Simulation summary

formula, symmetry, system, functional, remark, "rate of change of the formation energy with equibiaxial tensile strain in (001), charge +2, Fermi level at the top of the valence band [meV/%]", "strain sensitivity of the charged-state formation energy at the VBM, q = +2, uniaxial tensile stress along [100], signed per unit tensile strain [meV/%]"
monoclinic HfO2, P21/c, "La on Hf's site next to interstitial Li, in its lowest form at each charge", r2SCAN, the supercell may bias an open shell's anisotropy; not checked against measurements, -259, -13